Compound	Symmetry	System	Method	Remark	Result
SrLa₂Ag	No. 99	(110)-oriented surface, thickness t = 10.6 Å	r2SCAN	-	average DOS within approximately ±0.2 eV of the Fermi level 1.107 states/eV per atom
NiCu	No. 141	(001)-oriented surface, thickness t = 15.7 Å	HSE06	-	average DOS within approximately ±0.2 eV of the Fermi level 0.185 states/eV per atom; degree of spin polarisation around EF -2.19 %; maximum atom-resolved spin moment 0.954 Bohr magnetons
Mg₄CuIn	No. 15	(100)-oriented surface, thickness t = 7.6 Å	PBEsol	-	average DOS within approximately ±0.2 eV of the Fermi level 0.532 states/eV per atom
YRh₂Ga₂	-	(100) surface slab, thickness ≈ 8 Å, indices referred to the ordered cell, Zn substituted for the outermost Ga	PBEsol	-	average DOS within approximately ±0.2 eV of the Fermi level 0.490 states/eV per atom
Ta₁₀Nb	No. 12	(001)-oriented surface, thickness t = 7.1 Å	r2SCAN	-	average DOS within approximately ±0.2 eV of the Fermi level 0.929 states/eV per atom
In5N3P2	R3m	-	optPBE-vdW	-	average DOS within approximately ±0.2 eV of the Fermi level 0.076 states/eV per atom
Rh₃Ni	No. 47	-	HSE06	-	average DOS within approximately ±0.2 eV of the Fermi level 0.981 states/eV per atom; average electron speed at the Fermi level 4.228 10⁵ m/s
Ti₂Ni₂Ga	No. 127	-	LDA	-	average DOS within approximately ±0.2 eV of the Fermi level 0.636 states/eV per atom
Ca2PtAu	P21/m	(010) surface, 8.8 Å film	optB88-vdW	doubtful	average DOS within approximately ±0.2 eV of the Fermi level 0.433 states/eV per atom
TaNi₆Cu₅	No. 10	(001)-oriented surface, thickness t = 12.2 Å	HSEsol	-	average DOS within approximately ±0.2 eV of the Fermi level 0.333 states/eV per atom
Sc2SnN	-	(11-20) film, about 10 Å thick (on the ordered crystal's own axes), with Al for the outermost Sc	WC	-	average DOS within approximately ±0.2 eV of the Fermi level 0.373 states/eV per atom
Au₃CuIn₂Sn₆	No. 164	(101̄0)-oriented surface, thickness t = 11.4 Å	r2SCAN	-	average DOS within approximately ±0.2 eV of the Fermi level 0.385 states/eV per atom